DFT results

DFT (r2SCAN) gives an extra Rh atom in amorphous NbN (relaxed from the largest voids, mean over sites) (remark: a learned potential made the glass) a q$_{Bader}$(Rh) at the energy minimum of -0.30 e, an atoms-in-molecules (AIM) volume of Rh at its stable site of 17.6 Å3, a magnetic moment on Rh at its relaxed site of 0.0 Bohr magnetons and a nearest-neighbour distance from Rh at its equilibrium position of 2.09 Å.